aqueous conversion of [Sb(C4H4O6)(OH)4]⁻ (octahedral, singlet, ligand bound by 1 alcohol O and 1 carboxyl O, protonated at alcohol O and carboxyl O) to [Sb(C4H3O6)(OH)3]⁻ (octahedral, singlet, ligand bound by 1 alcohol O and 2 carboxyl O, protonated at alcohol O), balanced by liquid water; ligand, in any protonation state: L-tartrate; ωB97M-V/SMD//B3LYP-D4 with no outer waters (remark: not checked against measurements); standard Gibbs free energy change at 25 °C: -2.4 kJ mol⁻¹
(1̄11)-oriented monoclinic HfO₂ with a hydroxylated surface holding 2.3 terminal OH, 2.3 bridged OH and 2.3 H₂O per square nanometre, Hf atom (in C12H33HfN4; bonded to 4 N, and to 2 O of the surface) of reacted Hf(NEtMe)4 (turned into C12H33HfN4 (with H from the slab, on Hf and O)), coverage 0.76 × 10¹⁴ cm⁻²; HSE06 ΔSCF on r2SCAN+rVV10 geometries (remark: its lab check passed, but had no case like this; its calibration, in a metal, may not carry over; other products may be lower; less sure for a transition metal in a compound); Hf 4f7/2 binding energy (referenced to the vacuum level of the adsorbate-free surface, calibrated to one measured line): 20.77 eV
CN adsorbed on the θ-phase CuAl₂ (101) surface, Al/Cu-terminated, A = 1.41 nm²; r2SCAN+rVV10//rev-vdW-DF2 (remark: not checked against measurements; the surface itself rearranges; at best metastable in rev-vdW-DF2); integral formation energy per adsorbate at 5.7 nm⁻² coverage, vs. CH₄(g), NH₃(g) and H₂(g): 2.55 eV
clean AlN(101̄0), ordered monolayer of the alcohol C4H10O (R-OH → RO* + H*, R = butyl, H* on a surface anion), 1-molecule cell, 3.24 molecules/nm²; r2SCAN+rVV10 on rev-vdW-DF2 geometries (remark: this kind of calculation missed its lab check; such changes were mostly too negative); ΔWF upon coating (vacuum-level offset, band bending not included): -0.30 eV
regular Si atom (as a self-trapping site) near the interface of SiO2 on Si(001) (model 3), interface 2, depth 3.4 Å into a-SiO₂, 4 oxygen neighbors; HISS (remark: one site in one model; shallow levels aren't counted); stable defect charge state q from VBM to CBM of Si: 0.00 e
single Ag adatom on bare rutile TiO2(110); transition-state theory on PBEsol with r2SCAN+rVV10's prefactor (remark: the same calculation in r2SCAN+rVV10 missed its lab check on barriers; the search for paths was incomplete; a saddle lies slightly off the traced path; depends on the slab's thickness; the prefactor is assumed, and may be tenfold off); hop frequency per pathway in the second easiest direction at 25 °C: 1700 s⁻¹; hop frequency per pathway in the second easiest direction at 100 °C: 96000 s⁻¹; hop frequency per pathway in the second easiest direction at 250 °C: 9.7e+06 s⁻¹; hop frequency per pathway in the second easiest direction at 400 °C: 1.3e+08 s⁻¹
Zn-Sn co-doped wurtzite GaN with 4.17% Zn and 4.17% Sn on the cation sites, zero stress, one Ga₄₄Zn₂Sn₂N₄₈ SQS supercell, coherent switching path through the planar layered-hexagonal structure; DFT-r2SCAN (remark: the same calculation in r2SCAN+rVV10 missed its lab check; real films switch at far lower fields); Ec (intrinsic, max. path slope, forward): 36.7 MV/cm; ideal coercive field from the steepest point of the switching energy profile, backward: 36.5 MV/cm
fcc Ir Σ3(111)[11̄0] symmetrical tilt grain boundary with Ta solute, substituting for Ir on the boundary plane, one solute atom per 0.77 nm²; DFT-r2SCAN (remark: this method missed its lab check); dopant or impurity segregation energy, bulk Ir substitutional site as zero (negative if trapped): -0.05 eV
O vacancy with added H near the amorphous ZrO₂/amorphous Al₂O₃ interface, a-Al₂O₃ side of interface 1, d = 1.9 Å; TASK (remark: one site in one model; shallow levels aren't counted; the passivant doesn't stay bonded at the defect; includes a wider rearrangement of the stack); stable charge state q at EF = EV (amorphous ZrO₂): 3 e; stable defect charge for the Fermi level at the bottom of the conduction band of amorphous ZrO₂: 1 e
beta-Ga₂O₃, Hg(Ga) center, charge 0, spin 1/2, on the Ga site with 6 O at a mean 2.00 Å, about C1 symmetry, nucleus: Ga with 6 O at 1.94 to 2.04 Å, 3.13 Å from the atom with the most spin; r2SCAN on HSE06 geometries; ⁶⁹Ga quadrupole coupling constant: -6.16 MHz; integrated spin magnetization in the atom's Voronoi volume: -0.001 electrons
a-In–Ga–Zn–O with cation ratio In:Ga:Zn = 4:1:1, O atom (bonded to 1 In and 2 Ga; 2.88 Å from the defect) at an O vacancy (charge 0; the missing O was bonded to 2 In and 1 Ga; nearest metals Ga at 1.6 Å, In at 1.8 Å, In at 2.5 Å, In at 3.3 Å and In at 3.5 Å); DFT-r2SCAN (remark: not checked against measurements; a learned potential made the glass; with the core hole its sign may differ); O 1s BE shift (initial state only) vs. mean O BE of the defect-free film: 0.04 eV; initial-state contribution to the O 1s binding energy shift, referenced to the same atom with no defect present: -0.03 eV
alpha-quartz GeO₂, P(Ge) center, charge +1, C2 symmetry, local vibrational mode: the 7th highest of 9, mostly of atoms other than the defect's P, in a phonon gap; DFT-r2SCAN (remark: its lab check passed, but had no case like this); harmonic frequency: 411 cm⁻¹
aqueous-phase attack of the H₂F₃⁻ ion that cleaves the Si–N bond of Si(NH₂)₂(OH)-NH₂ (a cluster representing silicon nitride), 3 additional explicit water molecules, 1 M etchant, associative mechanism; LC-ωPBE-D3(BJ)/SMD//B3LYP-D4 (remark: this method missed its lab check; ωB97M-V's Si-N barriers are far below those from measured etch rates); Δ‡G at 25 °C (greatest increase from the reactants or any preceding local minimum, counting those off the path): 36.1 kJ mol⁻¹; log10 of the Eyring rate constant per bond (s⁻¹) at 25 °C and 1 M etchant: 6.5
amorphous In-Zn oxide (In:Zn = 1:5), Zn atom (bonded to 4 O; 2.17 Å from the defect) at an O vacancy holding one H (charge +1; as H on metal; the missing O was bonded to 4 Zn; nearest metals Zn at 1.9 Å, Zn at 2.0 Å, Zn at 2.2 Å, Zn at 2.3 Å and Zn at 2.7 Å); DFT-r2SCAN (remark: such values missed their lab check; a learned potential made the glass; the sign means little, as η is near 1); C_Q (e²qQ/h) of ⁶⁷Zn: 14.4 MHz; asymmetry parameter η of the electric field gradient tensor: 0.99
Ga dangling bond back-bonded to three N atoms near the interface of SiO₂ on the polar faces of Al₀.₂₅Ga₀.₇₅N, 0.6 Å into the Al0.25Ga0.75N from interface 1, the metal face, (0001), of Al0.25Ga0.75N against SiO2, total charge 0, reaction: among the atoms of Ga• + HF, a step that breaks F-H and forms Al-F and O-H; r2SCAN+rVV10 (remark: one path at one site in one model; a more direct path may be much lower; an end point may not be fully relaxed; a doubtful saddle; no saddle lies above both ends; more than one step, with one saddle converged; the path dips below its end; not checked against measurements); energy of the transition state relative to the final state: 1.07 eV
a-In–Ga–Zn–O with cation ratio In:Ga:Zn = 2:3:1, Ga atom (bonded to 4 O; 3.69 Å from the defect) at interstitial H (charge -1; as a hydroxyl; nearest metals Ga at 2.3 Å, In at 2.7 Å, In at 2.8 Å, In at 3.1 Å and Ga at 3.2 Å); DFT-r2SCAN (remark: not checked against measurements; a learned potential made the glass; it may ionize in a larger cell; metals trap two of the electrons, and in HSE06 such forms are almost never as stable as charge +1; without the cell's charged background, about 0.2 eV higher per unit of positive charge; with the core hole its sign may differ); Ga 1s BE shift (initial state only) vs. mean Ga BE of the defect-free film: 0.11 eV; initial-state contribution to the Ga 1s binding energy shift, referenced to the same atom with no defect present: -0.07 eV
SiHCl₃* → SiHCl₂* + Cl* on Ni/Si-terminated NiSi(111) with 6.9 Cl per nm² already adsorbed, A = 1.16 nm²; optB88-vdW//rev-vdW-DF2 (remark: not checked against measurements; the layer rearranges into a higher form than its reference, and a lower one may exist); reaction energy with each species adsorbed separately: 0.41 eV
otherwise clean InP(110), reaction Al(CH3)2* → AlCH3* + CH3* (decomposition of an adsorbed fragment; the group's CH3 moves to a surface In atom that is bonded to its site, and its Al atom bonds to a surface P atom that is two bonds from its site) at two bonded surface atoms (In-CH3 and P-Al(CH3)2), 1.47 nm² cell; r2SCAN+rVV10 (remark: this method missed its lab check on barriers; the surface rearranged as it relaxed); Ea (relative to the path's starting point): 0.75 eV; ΔE‡_rev: 0.33 eV
C interstitial near the amorphous Al₂O₃/amorphous InGaZn₄O₇ interface, 3.5 Å into the amorphous InGaZn4O7 from interface 2, bonded to 3 O at charge +4, bonded to 1 In + 2 O at charge +2; DFT-HSE06 (remark: one site in one model; this method missed its lab check); C1̄3 A_iso for the atom with the most unpaired spin in the +3 charge state: 252.4 MHz
rhombohedral BaTiO3 (R3m), Be on Ti's site, with the pure elements as reservoirs; r2SCAN with HSE06 band edges (remark: not checked against measurements); defect formation enthalpy with the Fermi energy at midgap: 5.33 eV; equilibrium charge state for a mid-gap Fermi level: -2 e
clean GaN(101̄0), ordered monolayer of the thiol C11H22S (R-SH → RS* + H*, R = undec-10-enyl, H* on a surface anion), 1-molecule cell, 3.04 molecules/nm²; rev-vdW-DF2; tail gauche bond count: 0 per cell; average number of bonds between adsorbate and surface, Nb: 1 per molecule; S–Ga adsorption bond length (S of the molecule, Ga of the surface): 2.25 Å
amorphous SiO2 of ordinary density, built by bond switching, one NO molecule, at one cell's bottleneck, in a ring of 9 Si and 9 O atoms, centred 2.1 Å from the nearest atom of the undisturbed glass, closest contact N to O 2.42 Å; r2SCAN on r2SCAN+rVV10 geometries (remark: not checked against measurements; the glass is a bond-switching model; the search can miss sites where the gas takes an electron or reacts); ETS − E_gas for permeation (TS: highest point of the easiest path through the glass, gas: free-gas reference state): 0.89 eV; energy barrier for diffusion along the easiest path through the glass (highest point minus lowest-energy site): 1.00 eV
zinc-blende Si₀.₅Ge₀.₅, V(Si)-Oᵢ pair, atomically ordered alloy, net magnetization 1 μB/cell (q = -1), 0 μB/cell (q = -2); DFT-HSE06 (remark: the same atoms are lower as another defect; from an extrapolated curve; such barriers missed their lab check, and real ones can be far lower); classical activation energy for hole capture at charge -2, from the CC diagram: 1.32 eV
(111)-oriented bixbyite Y₂O₃ with a bare surface, Cl atom (bonded to 3 Y of the surface) of reacted SiMe3Cl (split into C3H9Si (on O and Y) and Cl (on Y)), coverage 0.52 × 10¹⁴ cm⁻²; r2SCAN ΔSCF on r2SCAN+rVV10 geometries (remark: not checked against measurements; other products may be lower); Cl 2p3/2 binding energy shift relative to Cl bonded to Si in gas-phase trimethylchlorosilane: -2.11 eV; initial-state part of the Cl 2p3/2 shift (relative to Cl bonded to Si in gaseous SiMe3Cl): -0.74 eV; final-state (screening) part of the Cl 2p3/2 shift (relative to Cl bonded to Si in gaseous SiMe3Cl): -1.37 eV